DFT results

Formula, Symmetry, System, Theory, Remark, Result
tetragonal LaMn2Al2C, P4/mmm, "V_La (q = 0), 24 atoms/cell", HISS, -, mean density of states in a window of roughly ±0.4 eV centred on EF 0.332 states/eV per atom; spin polarization near EF -19.80 %; largest on-site spin moment 3.277 μ_B
tetragonal Sr2IrZn7, P-4m2, "V_Zn (q = 0) (site 3 of 5), 30 atoms/cell", DFT-HSE06, -, mean density of states in a window of roughly ±0.4 eV centred on EF 0.405 states/eV per atom
tetragonal Ir5In2Sn5, I4mm, "V_Sn (q = 0) (site 1 of 2), 36 atoms/cell", DFT-r2SCAN, "doubtful: the average over energy may be far from the value at the Fermi level itself, and can even change the other way", mean density of states in a window of roughly ±0.4 eV centred on EF 0.376 states/eV per atom
Ta2CuCo3Al3, Amm2, -, mBEEF, -, mean density of states in a window of roughly ±0.4 eV centred on EF 0.577 states/eV per atom